* CoCu (#227): WC (remark: doubtful: it includes the strain energy of another functional's geometry) relative energy vs. R-3m ordering -4.773 meV per atom
* TlIn2P3 (#119): PET-OMat-S (machine-learned potential) (remark: without LO-TO splitting) highest optical phonon frequency at Γ 302 cm^-1
* Mo6GaAs (#200): PET-OMAD-S (machine-learned potential) formation enthalpy -0.2 eV per atom
* Bi2TiAlO6 (R3): MACE-MPA-0 (machine-learned potential) lowest zone-center optical phonon frequency (negative if imaginary) 72.37 cm^-1